Simulation summary

compound, case, functional, "Δμz of the cell on adsorption, with z along the outward normal and positive meaning positive end outward [e Å]", ZPVE contribution to the adsorption energy [eV], molar entropy of adsorption (harmonic) at 250 °C and 1 bar [J/(mol K)]
"H-terminated Si(100)-(2×1), one H per surface dimer atom", "dicarbonyl(cyclopentadienyl)(ethyl)ruthenium adsorbed, A = 1.18 nm² per cell", r2SCAN+rVV10, 0.19, 0.01, -183